DFT results

1. bixbyite In2O3 [Ia-3], Pd on In's site, charge 0, spin 1/2, on the In site with 6 O at a mean 2.18 Å, about Ci symmetry, nucleus: In with 6 O at 2.12 to 2.23 Å, 3.81 Å from the atom with the most spin, mean of 2 alike: DD-PBE0 on HSE06 geometries (remark: the isotropic part lacks core polarization) indium-115 isotropic HFC constant 7.59 MHz, ¹¹⁵In dipolar hyperfine coupling T (A∥ = A$_{iso}$ + 2T) 0.41 MHz